Task: estimate the r²SCAN result for ZrMgLi2S4 (P2/m, no. 10).
Answer: hole mass (harmonic mean over directions) 0.641 m_e, shear modulus (Hill average) 37.65 GPa, Young's modulus (Hill average) 92.71 GPa, Poisson's ratio (Hill average) 0.231, longitudinal speed of sound in a polycrystal 6.015 km/s and transverse speed of sound in a polycrystal 3.557 km/s

Task: estimate the mBEEF result for Cd2HgSe2Te (Imm2).
Answer: hole mass (harmonic mean over directions) 0.106 m_e

Q: What does PBEsol give for MgAs2 (Pna21, no. 33)?
A: The hole mass (harmonic mean over directions) is 0.799 m_e, the shear modulus (Hill average) is 16.34 GPa, the Young's modulus (Hill average) is 43.76 GPa, the highest zone-centre vibration of the computed cell is 308.4 cm⁻¹, the Poisson's ratio (Hill average) is 0.339 and the longitudinal speed of sound in a polycrystal is 4.321 km/s.

Q: What does r2SCAN+D3(BJ) give for Cs2SnBrI3 (Immm)?
A: The hole mass (harmonic mean over directions) is 0.142 m_e.

Task: estimate the GLLB-SC result for BaSrPbF6 (Imm2).
Answer: hole mass (harmonic mean over directions) 2.989 m_e

Q: What does AM05 give for ordered SrBiCuS2Te0.5Se0.5 (Amm2, no. 38)?
A: The hole mass (harmonic mean over directions) is 0.626 m_e.

Q: What does optB86b-vdW give for PbSr4S5 (I4/mmm, no. 139)?
A: The hole mass (harmonic mean over directions) is 0.251 m_e.

Q: What does r²SCAN give for Si5Ge3Sn2 (Cm) (remark: doubtful: the gap is so narrow that the bands may be inverted)?
A: The hole mass (harmonic mean over directions) is 0.145 m_e.

Task: estimate the PBEsol result for Sr2SO5 (C2).
Answer: hole mass (harmonic mean over directions) 1.565 m_e, shear modulus (Hill average) 12.28 GPa, Young's modulus (Hill average) 34.49 GPa, highest zone-centre vibration of the computed cell 887.1 cm⁻¹, Poisson's ratio (Hill average) 0.404 and longitudinal speed of sound in a polycrystal 4.408 km/s

Task: estimate the r2SCAN+rVV10 result for Al2Ga2BAs5 (R3m, no. 160).
Answer: hole mass (harmonic mean over directions) 0.154 m_e

Task: estimate the r²SCAN result for CaTeMoO6 (P-421m, no. 113) (remark: doubtful).
Answer: hole mass (harmonic mean over directions) 2.271 m_e

Q: What does r2SCAN+D4 give for CdBaOPo (P63mc, no. 186)?
A: The hole mass (harmonic mean over directions) is 0.255 m_e.

Task: estimate the r²SCAN result for SrAu2SnSe4 (I222).
Answer: hole mass (harmonic mean over directions) 0.701 m_e

Q: What does r2SCAN-L give for SnPb6GeSe8 (Cm)?
A: The hole mass (harmonic mean over directions) is 0.535 m_e.

Q: What does MGGAC give for Be4Sn4P6BiSb (P1, no. 1)?
A: The hole mass (harmonic mean over directions) is 0.221 m_e.

Q: What does TASK give for Na2AgAsS4 (I-4)?
A: The hole mass (harmonic mean over directions) is 1.239 m_e.

Q: What does PBEsol give for Cs2AgBiI4Br2 (I4/mmm)?
A: The hole mass (harmonic mean over directions) is 0.306 m_e.

Q: What does r²SCAN give for KAsF6 (C2/m, no. 12) (remark: doubtful)?
A: The hole mass (harmonic mean over directions) is 6.800 m_e.

Q: What does HSE06 give for SnPb2CaTe2S2 (P2/m, no. 10) (remark: doubtful)?
A: The hole mass (harmonic mean over directions) is 0.070 m_e.

Task: estimate the r²SCAN result for PbMg2F6 (P-31m, no. 162) (remark: doubtful).
Answer: hole mass (harmonic mean over directions) 1.240 m_e

Task: estimate the TASK result for ordered Al0.25In0.5Ga0.25Te0.25Se0.25S0.5 (Pm, no. 6).
Answer: hole mass (harmonic mean over directions) 0.596 m_e

Task: estimate the PBEsol result for ordered Rb0.6Li0.4I (Immm, no. 71).
Answer: hole mass (harmonic mean over directions) 0.823 m_e, shear modulus (Hill average) 7.43 GPa, Young's modulus (Hill average) 19.03 GPa, Poisson's ratio (Hill average) 0.280 and longitudinal speed of sound in a polycrystal 2.442 km/s

Task: estimate the r2SCAN+SOC result for FrCdP (P4/nmm).
Answer: hole mass (harmonic mean over directions) 0.221 m_e

Q: What does r2SCAN+D3(BJ)-ATM give for RhTeBr (C2/m, no. 12)?
A: The hole mass (harmonic mean over directions) is 1.063 m_e.